| Formula | Symmetry | System | Functional | Substitutional energy [eV] |
|---|---|---|---|---|
| rhombohedral Al2 N1 P1 | R-3m | Ge_P center, 1 in 7 | r²SCAN | 1.2 |